According to DFT (PBEsol), the (001) surface of Ca4IrZn (C2/c) (5.5 Å film) has a work function of 2.73 eV.
According to r2SCAN meta-GGA, the (010) facet of Rb2Cu2HfTe4 (C2/m) (film 8.3 angstroms in thickness) has a mean distance to the nearest neighbour of 2.788 Å, a distance between the film's outermost nuclei of 7.181 Å and a shortest distance between two atoms of 2.501 Å.